DFT results

MgCuP (11-20) surface [P6_3mc], 5.9 Å film / vdW-DF2 (remark: doubtful: the cells may differ in a second way, such as a distortion that only some of them made, so their differences needn't come from the stated change) / theoretical minimum vertical band gap: 1.328 eV
ordered Ga0.4Al0.6As (010) surface [Cm], 6.0 Å film / HSE03 / theoretical minimum vertical band gap: 1.148 eV
AgAt [F-43m], (110) surface, 7.0 Å film / DFT-HSE06 / theoretical minimum vertical band gap: 2.341 eV
Ga2SeS [P-3m1], sheet, 2 layers / HSE06@PBE / theoretical minimum vertical band gap: 2.707 eV
Ga4NP2Sb (11-20) surface [P3m1], 7.6 Å film / DFT-HSE06 / theoretical minimum vertical band gap: 1.436 eV
B4CO4 (110) surface [I-4], 4.0 Å film / GW (G₀W₀@r²SCAN) / theoretical minimum vertical band gap: 7.606 eV
Ca2AuBi [Fm-3m], (110) surface, 10.6 Å film / HSE12 / theoretical minimum vertical band gap: 0.620 eV
ordered Cd0.5Hg0.5S0.5Se0.5 [P3m1] / DFT-HSE06 / theoretical minimum vertical band gap: 0.705 eV